Calculated properties

Pb5CdSe3Te3 (space group P3m1)
functional: TASK
hole effective mass m_h* harmonically averaged over directions: 0.223 m0